Calculated properties

Crystal & System & Theory & Remark & ²H quadrupole coupling constant C_Q [MHz] & Quadrupolar asymmetry \\
\hline
underdense amorphous InGaZnO4 of density 4.75 g/cm³ & H atom (neighbours Zn at 1.55 Å (which has 3 O); nearest O at 2.53 and 2.91 Å) at an O vacancy holding one H (charge -1; as H on metal; the missing O was bonded to 2 In and 1 Zn; nearest metals In at 2.1 Å, In at 2.1 Å, Zn at 2.2 Å, Zn at 2.7 Å and Zn at 3.6 Å) & LAK on r2SCAN geometries & such values missed their lab check, which had only other elements; a learned potential made the glass; metals trap two of the electrons, and in HSE06 such forms are almost never as stable as charge +1 & 0.071 & 0.06 \\
amorphous In-Ga-Zn oxide (In:Ga:Zn = 1:3:6) & H atom (of a hydroxyl; nearest O at 0.970 and 2.25 Å; its O has Zn at 1.97 Å (which has 4 O), In at 2.14 Å (5 O)) at interstitial H (charge +1; as a hydroxyl; nearest metals Zn at 2.5 Å, Zn at 2.5 Å, In at 2.7 Å, Ga at 2.9 Å and Zn at 3.0 Å) & HSE06 on r2SCAN geometries & such values missed their lab check, which had only other elements; a learned potential made the glass; the structure isn't a minimum in HSE06 & 0.287 & 0.09 \\
amorphous oxide with a metal composition of In:Ga:Zn = 2:1:1 & H atom (of a hydroxyl; nearest O at 1.012 and 1.56 Å; its O has Ga at 1.89 Å (which has 4 O), Zn at 2.17 Å (5 O), In at 2.19 Å (5 O)) at interstitial H (charge +1; as a hydroxyl; nearest metals Ga at 2.5 Å, In at 2.6 Å, In at 2.6 Å, Zn at 2.8 Å and In at 2.9 Å) & LAK on r2SCAN geometries & such values missed their lab check, which had only other elements; a learned potential made the glass & 0.157 & 0.05 \\
amorphous oxide with a metal composition of In:Ga:Zn = 3:1:1 & H atom (of a hydroxyl; nearest O at 0.983 and 1.73 Å; its O has In at 2.07 Å (which has 5 O), In at 2.26 Å (7 O)) at interstitial H (charge -1; as a hydroxyl; nearest metals In at 2.4 Å, In at 2.5 Å, In at 2.9 Å, Ga at 2.9 Å and Ga at 3.3 Å) & HSE06 on r2SCAN geometries & such values missed their lab check, which had only other elements; a learned potential made the glass; metals trap two of the electrons, and in HSE06 such forms are almost never as stable as charge +1 & 0.242 & 0.11 \\
Ga2O3 (amorphous) & H atom (of a hydroxyl; nearest O at 0.975 and 1.74 Å; its O has Ga at 1.87 Å (which has 4 O), Ga at 1.89 Å (4 O)) at an O vacancy holding two H (charge +2; as one H on metal and a hydroxyl; the missing O was bonded to 3 Ga; nearest metals Ga at 1.8 Å, Ga at 1.9 Å, Ga at 2.4 Å, Ga at 3.1 Å and Ga at 3.5 Å) & DFT-r2SCAN & such values missed their lab check, which had only other elements; a learned potential made the glass & 0.248 & 0.09 \\
amorphous oxide with a metal composition of In:Ga:Zn = 5:1:3 & H atom (neighbours In at 1.89 Å (which has 5 O), In at 2.16 Å (5 O); nearest O at 2.76 and 2.83 Å; H at 1.79 Å) at an O vacancy holding two H (charge +2; as one H on metal and a hydroxyl; the missing O was bonded to 3 In and 1 Zn; nearest metals In at 2.0 Å, In at 2.5 Å, In at 2.6 Å, Zn at 2.6 Å and In at 3.6 Å) & DFT-r2SCAN & such values missed their lab check, which had only other elements; a learned potential made the glass & 0.044 & 0.19 \\
amorphous In-Ga-Zn oxide (In:Ga:Zn = 10:1:1) & H atom (of a hydroxyl; nearest O at 0.985 and 1.75 Å; its O has In at 2.16 Å (which has 6 O), In at 2.16 Å (6 O), Zn at 2.39 Å (5 O)) at interstitial H (charge +1; as a hydroxyl; nearest metals Zn at 2.2 Å, In at 2.5 Å, In at 2.6 Å, In at 2.7 Å and In at 2.9 Å) & LAK on r2SCAN geometries & such values missed their lab check, which had only other elements; a learned potential made the glass & 0.226 & 0.02 \\
amorphous In-Ga-Zn oxide (In:Ga:Zn = 1:2:1) & H atom (neighbours Ga at 1.67 Å (which has 4 O), Zn at 1.74 Å (4 O); nearest O at 2.39 and 2.41 Å) at interstitial H (charge -1; as H on metal; nearest metals Ga at 1.7 Å, Zn at 1.7 Å, Ga at 2.5 Å, Zn at 2.7 Å and Ga at 3.0 Å) & DFT-r2SCAN & such values missed their lab check, which had only other elements; a learned potential made the glass; usually not the lowest form at this charge; includes a lasting rearrangement of the glass & 0.051 & 0.57 \\
amorphous oxide with a metal composition of In:Ga:Zn = 1:3:2 & H atom (of a hydroxyl; nearest O at 1.013 and 1.62 Å; its O has Ga at 1.97 Å (which has 4 O), Zn at 2.00 Å (4 O), Zn at 2.08 Å (4 O)) at interstitial H (charge +1; as a hydroxyl; nearest metals Ga at 2.5 Å, Zn at 2.6 Å, Zn at 2.6 Å, Zn at 2.7 Å and Zn at 2.7 Å) & HSE06 on r2SCAN geometries & such values missed their lab check, which had only other elements; a learned potential made the glass & 0.163 & 0.04 \\
amorphous Ga-Zn-O with Ga:Zn = 1:5 & H atom (of a hydroxyl; nearest O at 0.979 and 1.99 Å; its O has Ga at 1.93 Å (which has 4 O), Zn at 2.12 Å (4 O), Zn at 2.37 Å (3 O)) at interstitial H (charge -1; as a hydroxyl; nearest metals Zn at 2.3 Å, Zn at 2.4 Å, Ga at 2.5 Å, Zn at 2.5 Å and Zn at 2.6 Å) & LAK on r2SCAN geometries & such values missed their lab check, which had only other elements; a learned potential made the glass; it may ionize in a larger cell; metals trap two of the electrons, and in HSE06 such forms are almost never as stable as charge +1; includes a lasting rearrangement of the glass & 0.249 & 0.03 \\
amorphous In-Ga-O with In:Ga = 1:1 & H atom (neighbours Ga at 1.69 Å (which has 4 O), In at 2.03 Å (5 O); nearest O at 2.48 and 2.48 Å) at interstitial H (charge -1; as H on metal; nearest metals Ga at 1.7 Å, In at 2.0 Å, In at 2.7 Å, Ga at 3.0 Å and In at 3.6 Å) & LAK on r2SCAN geometries & such values missed their lab check, which had only other elements; a learned potential made the glass; usually not the lowest form at this charge & 0.074 & 0.18 \\
amorphous In-Zn-O with In:Zn = 1:5 & H atom (of a hydroxyl; nearest O at 0.969 and 2.08 Å; its O has Zn at 1.97 Å (which has 5 O), Zn at 2.03 Å (5 O), Zn at 2.10 Å (5 O)) at interstitial H (charge +1; as a hydroxyl; nearest metals Zn at 2.4 Å, Zn at 2.5 Å, Zn at 2.6 Å, Zn at 2.6 Å and Zn at 2.7 Å) & DFT-r2SCAN & such values missed their lab check, which had only other elements; a learned potential made the glass; includes a lasting rearrangement of the glass & 0.281 & 0.03 \\